Simulation summary

Calculations on Ti₂TaAlC₂ in P6₃/mmc, hexagonal with r²SCAN yield a bulk modulus of 181 GPa. With r²SCAN, we obtain for YCo2Zn4 in I4/mmm a bulk modulus of 112 GPa.